Simulation summary

A gallium–nitrogen defect pair (Ga_Al–N_O) in α-aluminum(III) oxide (q = -1) was studied in r2SCAN, where its Bader charge of O (one atom 2.9 Å from the defect's centre) equals -1.69 e, its Bader charge of O (one atom 3.0 Å from the defect's centre) equals -1.62 e, its Bader charge of O (one atom 3.1 Å from the defect's centre) equals -1.69 e, its Bader charge of Al (one atom 3.2 Å from the defect's centre) equals 2.52 e, its Bader charge of O (one atom 3.3 Å from the defect's centre) equals -1.68 e and its Bader charge of O (one atom 3.4 Å from the defect's centre) equals -1.69 e. A surface O atom (bonded to H and Ti; accepting an H bond from O, donating an H bond to O; 0.1 Å below the surface's top heavy atom; O-Ti 1.77 Å; one of 3 alike) of hydroxylated anatase TiO2(001), with 4.7 terminal OH per nm² was studied in r2SCAN on r2SCAN+rVV10 geometries (remark: the real surface's full reconstruction is left out), where its Bader charge of O (ground state) equals -1.21 e, its Bader charge of O (with the core hole, counting its charge) equals -0.76 e and its range of the initial-state O 1s shifts over the like atoms (highest less lowest) equals 0.16 eV. Within r2SCAN, the nitrogen interstitial in cubic diindium trioxide (q = +3) is found to have a Bader charge of O (mean over 2 atoms 3.7 Å from the defect's centre) of -1.27 e, a Bader charge of O (one atom 3.8 Å from the defect's centre) of -1.27 e and a Bader charge of O (mean over 2 atoms 4.0 Å from the defect's centre) of -1.27 e. A surface O atom (bonded to Ru, and to W of the adsorbate; 0.8 Å above the adsorbate-free surface's top heavy atom) beside intact adsorbed WF6 on Ru(0001)-p(2×2)-O (θ = 1/4, hcp sites) (at a coverage of 0.99/nm²) was studied in r2SCAN on r2SCAN+rVV10 geometries (remark: partly dissociated, with a bond stretched by over 18%; a bond of the surface opens), where its Bader charge of O (ground state) equals -0.96 e and its Bader charge of O (with the core hole, counting its charge) equals -0.64 e. Titanium on the tin site in cassiterite (tin(IV) oxide) (q = 0) was studied in r2SCAN, where its Bader charge of O (mean over 6 atoms 2.0 Å from the defect's centre) equals -1.25 e, its Bader charge of Sn (mean over 2 atoms 3.2 Å from the defect's centre) equals 2.57 e, its Bader charge of O (mean over 4 atoms 3.6 Å from the defect's centre) equals -1.28 e, its Bader charge of Sn (mean over 3 atoms 3.7 Å from the defect's centre) equals 2.57 e and its Bader charge of O (mean over 4 atoms 3.8 Å from the defect's centre) equals -1.28 e. Within r2SCAN on r2SCAN+rVV10 geometries, a surface O atom (bonded to 2 Hf, and to Hf of the adsorbate; 0.1 Å below the adsorbate-free surface's top heavy atom) beside reacted Hf(NMe2)4 (turned into C8H25HfN4 (with H from the slab, on Hf and O)) on surface-hydroxylated m-HfO2(001) (7.6 OH_br/nm²) (at a coverage of 0.95/nm²) (remark: other products may be lower) is found to have a Bader charge of O (ground state) of -1.30 e and a Bader charge of O (with the core hole, counting its charge) of -0.79 e. Within r2SCAN on r2SCAN+rVV10 geometries, an O atom (in C6H19GaHfN3O2; bonded to Ga and Hf) of the adsorbed product of the step Ga-O-H* + Hf(NMe2)4 → Ga-O-Hf(NMe2)3* + HNMe2 (earlier: GaMe3 binds at O-H and loses Me as CH4, then H2O replaces the grafted group's Me with OH, releasing CH4 (twice)) on (101) face of alpha-cristobalite SiO2 carrying 4.9 hydroxyls per square nanometre as single silanols (at a coverage of 0.61/nm²) (remark: the product may have lower forms) is found to have a Bader charge of O (ground state) of -1.27 e, a Bader charge of O (with the core hole, counting its charge) of -0.73 e and an adsorbate's gain of Bader electrons with the core hole (which overstates the charge transfer) of 0.14. A silicon–oxygen defect pair (Si_Zr–O_i) in monoclinic zirconium(IV) oxide (charge state -2, at the O site coordinated by 3 Zr at 2.05–2.16 Å) was studied in r2SCAN, where its Bader charge of O (one atom 2.5 Å from the defect's centre) equals -1.28 e, its Bader charge of Zr (one atom 2.5 Å from the defect's centre) equals 2.67 e, its Bader charge of O (one atom 2.8 Å from the defect's centre) equals -1.34 e, its Bader charge of O (one atom 3.2 Å from the defect's centre) equals -1.36 e, its Bader charge of O (one atom 3.3 Å from the defect's centre) equals -1.30 e and its Bader charge of O (one atom 3.8 Å from the defect's centre) equals -1.30 e. Within r2SCAN on r2SCAN+rVV10 geometries, a surface O atom (bonded to 2 Si of the adsorbate; 0.7 Å above the adsorbate-free surface's top heavy atom) beside reacted Si2H6 (split into H3OSi (with O from the slab, with no bond to the surface) and SiH3 (on O)) on clean a-InGaZnO4 slab (at a coverage of 0.86/nm²) (remark: one small patch, and a learned potential made the glass; other products may be lower) is found to have a Bader charge of O (ground state) of -1.64 e and a Bader charge of O (with the core hole, counting its charge) of -0.93 e. Within r2SCAN on r2SCAN+rVV10 geometries, a surface O atom (bonded to 3 Zn, and to Zn of the adsorbate; 0.1 Å below the adsorbate-free surface's top heavy atom) beside the adsorbed product of the step O-ZnEt* + O3 → O-Zn(OOOEt)* (earlier: ZnEt2 binds at O-H and loses Et as C2H6) on hydroxylated wurtzite ZnO(0001), with 5.6 bridging OH per nm² (coverage 0.92 per nm²) (remark: the slab has an unscreened polarization field; the product may have lower forms) is found to have a Bader charge of O (ground state) of -1.24 e and a Bader charge of O (with the core hole, counting its charge) of -0.80 e. An O atom (bonded to C, and to Ti of the surface; accepting an H bond from O) of intact adsorbed hexafluoroacetylacetone (enol) on TiN(111), with a full layer of O in the places of the next N, and H on one O in three (coverage 1.08 per nm²) was studied in r2SCAN on r2SCAN+rVV10 geometries (remark: an idealized termination; a bond of the surface opens), where its Bader charge of O (ground state) equals -1.10 e, its Bader charge of O (with the core hole, counting its charge) equals -0.69 e and its adsorbate's gain of Bader electrons with the core hole (which overstates the charge transfer) equals 0.54. Within r2SCAN on r2SCAN+rVV10 geometries, an O atom (bonded to 2 Si of the surface) of reacted MoO2Cl2 (split into Cl2HMoO (with H from the slab, on Ge) and O (on Si)) on Si0.5Ge0.5(100)-(2×1), with one H on each dimer atom (coverage 0.82 per nm²) (remark: one random arrangement of the alloy; other products may be lower) is found to have a Bader charge of O (ground state) of -1.66 e, a Bader charge of O (with the core hole, counting its charge) of -0.99 e and an adsorbate's gain of Bader electrons with the core hole (which overstates the charge transfer) of 0.20. Within r2SCAN on r2SCAN+rVV10 geometries, an O atom (bonded to O, and to 2 Cu of the surface; one of 2 alike) of intact adsorbed O3 on bare Cu(111) (coverage 1.14 per nm²) (remark: at best metastable, as a reacted form is lower) is found to have a Bader charge of O (ground state) of -0.56 e, a Bader charge of O (with the core hole, counting its charge) of -0.39 e and an adsorbate's gain of Bader electrons with the core hole (which overstates the charge transfer) of 0.71. A zirconium vacancy in hafnium zirconate (Pc) (polar orthorhombic phase, alternating Hf/Zr (001) layers, charge state -2) was studied in r2SCAN, where its Bader charge of O (one atom 1.7 Å from the defect's centre) equals -0.63 e, its Bader charge of O (one atom 2.1 Å from the defect's centre) equals -0.77 e, its Bader charge of O (one atom 2.3 Å from the defect's centre) equals -1.25 e, its Bader charge of O (mean over 2 atoms 2.4 Å from the defect's centre) equals -1.27 e, its Bader charge of O (mean over 2 atoms 2.5 Å from the defect's centre) equals -1.24 e and its Bader charge of O (one atom 3.2 Å from the defect's centre) equals -1.32 e. An O atom (in ClMoO2; bonded to Mo, and to Y of the surface) of reacted MoO2Cl2 (split into ClMoO2 (on O and Y) and Cl (on Y)) on clean Y2O3(111) (bixbyite, space group Ia-3) (at a coverage of 0.52/nm²) was studied in r2SCAN on r2SCAN+rVV10 geometries (remark: other products may be lower; less sure, as electrons probably drifted into a level that the hole pulls down), where its Bader charge of O (with the core hole, counting its charge) equals -0.65 e and its adsorbate's gain of Bader electrons with the core hole (which overstates the charge transfer) equals 0.43. Within r2SCAN, an O atom (bonded to 2 Al at 1.84 to 1.85 Å and 1 W at 2.17 Å; 3.1 Å from the defect's centre; 2.2 Å into the amorphous Al2O3 from the electrode's outer plane) at Al on W's site (in the electrode's outer plane) in a stack of amorphous Al2O3 sandwiched between W(110) electrodes with 6.2 additional O atoms/nm² (remark: one small model of the interface; the stack has a lower, rebuilt form; includes a wider rearrangement of the stack) is found to have a Bader charge of O (ground state) of -1.56 e and a gain of electrons on the atom with a core hole (in the bands within about 1 eV of the Fermi level) of -0.01. Within r2SCAN, O migration by the interstitial mechanism in Ti2AlC (P63/mmc) (at the highest saddle for diffusion in three dimensions, O next to 1 Al and 3 Ti, host C displaced off the lattice sites) is found to have a Bader charge of O of -1.54 e and a Bader volume of O of 11.6 Å³. Within r2SCAN, O bound to the Ti vacancy in titanium disilicide (Cmcm) (O in 3-fold Si coordination) is found to have a Bader charge of O of -1.75 e and a Bader volume of O of 11.4 Å³. A hafnium vacancy in hafnon (hafnium(IV) silicate) (charge 0, atom: O with 1 O at 1.49 Å, 1 Si at 1.71 Å and 1 Hf at 2.35 Å, 2.3 Å from the defect) was studied in r2SCAN, where its Bader charge of O (ground state) equals -0.84 e and its change in the Bader charge of O (from the perfect crystal) equals 0.64 e. Bismuth on the gallium site in beta-gallium sesquioxide (charge +2, on the Ga site with 6 O at 1.94 to 2.07 Å, atom: O with 3 Ga at 1.92 to 2.16 Å and 1 Bi at 2.14 Å, 2.1 Å from the defect) was studied in r2SCAN, where its Bader charge of O (ground state) equals -1.23 e and its change in the Bader charge of O (from the perfect crystal) equals 0.08 e. Within r2SCAN on r2SCAN+rVV10 geometries, an O atom (bonded to C and Zr) of gaseous methoxo(methyl)bis(methylcyclopentadienyl)zirconium (Zr(MeCp)2Me(OMe)) (single molecule in vacuum) is found to have a Bader charge of O (ground state) of -1.23 e and a Bader charge of O (with the core hole, counting its charge) of -0.72 e. An O atom (bonded to C, and to Mg of the surface; accepting an H bond from O) of intact adsorbed acetylacetone (enol) on bare (100) face of MgO (at a coverage of 0.71/nm²) was studied in r2SCAN on r2SCAN+rVV10 geometries (remark: at best metastable, as a reacted form is lower; less sure, as electrons probably drifted into a level that the hole pulls down), where its Bader charge of O (with the core hole, counting its charge) equals -0.74 e and its adsorbate's gain of Bader electrons with the core hole (which overstates the charge transfer) equals 0.15. An O atom (in OH; bonded to H, and to Ir of the surface) of reacted acetic acid (split into C2H3O (on Ir and O) and OH (on Ir)) on 0.25 ML O(fcc)/Ir(111)-(2×2) (at a coverage of 0.98/nm²) was studied in r2SCAN on r2SCAN+rVV10 geometries (remark: other products may be lower), where its Bader charge of O (ground state) equals -1.05 e, its Bader charge of O (with the core hole, counting its charge) equals -0.77 e and its adsorbate's gain of Bader electrons with the core hole (which overstates the charge transfer) equals 0.58. An O atom (bonded to 2 O) of intact adsorbed O3 on amorphous Si3N4 with 4.3 NH2 and 4.3 NH per nm² (coverage 0.86 per nm²) was studied in r2SCAN on r2SCAN+rVV10 geometries (remark: one small patch, and a learned potential made the glass; the surface is metastable, as it has a lower form; at best metastable, as a reacted form is lower), where its Bader charge of O (ground state) equals -0.09 e.